First-principles data

formula & symmetry & method & interband part of Im ε(ω) at a photon energy of 0.5 eV & interband part of Im ε(ω) at a photon energy of 0.75 eV & interband part of Im ε(ω) at a photon energy of 1 eV & interband part of Im ε(ω) at a photon energy of 1.25 eV & interband part of Im ε(ω) at a photon energy of 1.5 eV & interband part of Im ε(ω) at a photon energy of 2 eV \\
\hline
Pd-Cu-Ag compound Pd$_2$CuAg$_5$ & Pbam & r2SCAN & 5.1 & 3.0 & 14 & 13 & 15 & 11 \\